DFT results

DFT-LDA predicts that GeLuScTiO6 (R3) has a highest Γ-point phonon frequency of the simulation cell of 682.8 cm⁻¹ and an enthalpy of mixing ΔH_mix from the R3 end members GeSc₂TiO₆ and GeLu₂TiO₆ of -7.225 meV per atom.

revPBE+D3(BJ) predicts that Cu3In2AlO6 (C2/m) (remark: doubtful) has a hole effective mass (harmonic mean over directions) of 1.253 m_e.

vdW-DF-cx gives TaIrO₄ (Pmn2₁, no. 31) an average DOS within approximately ±0.4 eV of the Fermi level of 0.337 states/eV per atom.

PBE+D3(BJ) predicts that In₂GaSe₃ (P1, no. 1) has a CBM effective mass of 0.08 m_e.

GGA-PBEsol gives the (111) surface of Cs2IrCl6 (Fm-3m) (5.8 Å film) a magnetization M of 0.11 μ_B/atom.

optB88-vdW predicts that silicon substituting for phosphorus in Y₂PF₃ (Cmmm, no. 65) (1 out of 4) (remark: doubtful: it includes the strain energy of another functional's geometry) has an energy of substitution of 2.50 eV.

GGA-PBEsol predicts that Mg₂Zn₂S₃Se (P3m1, no. 156) has an a-axis lattice constant of 3.939 Å, a unit-cell edge length c of 12.90 Å, a calculated density of 3.396 g/cm^3, a mean NN distance of 2.376 Å and a shortest nearest-neighbor distance of 2.324 Å.

GGA-PBE gives the (001) surface of Co3Cu2 (Immm) (19.0 Å film) a magnetization M of 0.99 μ_B/atom.